Simulation summary

Compound & Symmetry & Case & Functional & Remark & Result \\
\hline
Rb2TiF5(0 1 0) surface & No. 71 & thickness t = 6.3 Å & DFT (r2SCAN) & - & mean distance to the nearest neighbour 2.116 Å; distance between the film's outermost nuclei 5.254 Å; shortest distance between two atoms 1.885 Å \\
ErTiGe & - & (001)-oriented slab, thickness of about 8 Å, with substitution of the outermost Er by Y & hybrid DFT (HSE06) & - & density of states within about 0.2 eV of the Fermi level 0.482 states/eV per atom \\
Ta3TiC3Si & No. 8 & - & DFT (r2SCAN) & - & volume 13.6 Å³/atom \\
Ni2AgIn2(0001) surface & No. 164 & thickness t = 10.4 Å & r2SCAN+rVV10 & doubtful: it includes the strain energy of another functional's geometry & surface energy 1.36 J/m2 \\
Sc8CS4 & No. 166 & C_i× center, pure-element reservoirs, 26-atom supercell & DFT (PBEsol) & - & formation energy -1.71 eV \\
PdPt5Ge3 & No. 38 & - & r2SCAN+SOC & doubtful: the cell and its end members may not have kept one structure & energy of mixing from Pt2Ge and Pd2Ge in the P-62m structure -23.14 meV/atom \\
Rb2K2Mg4Bi3Sb & No. 107 & - & DFT (PBEsol) & - & formation energy -0.52 eV/atom \\
Hf6Zr2CN7 & Pmmm & O substituting for N (site 5 of 5), 1 in 14 & DFT (PBEsol) & - & density of states within about 0.4 eV of the Fermi level 0.293 states/eV per atom \\
Mg2RhBiO6 & No. 146 & Mg_i× center, supercell of 40 atoms & B1WC & - & calculated widest gap near the Fermi level 1.744 eV; calculated gap between filled and empty levels 0.399 eV \\
Cu3Au-type PtCu3 & - & - & r2SCAN+SOC & - & density of states within about 0.4 eV of the Fermi level 0.477 states/eV per atom \\
CoNi3Cu2 & No. 156 & - & HISS & - & calculated band gap 0.00 eV \\
BaSr & Fd-3m & (110) surface, 10.1 Å film & r2SCAN+SOC & - & work function 2.45 eV \\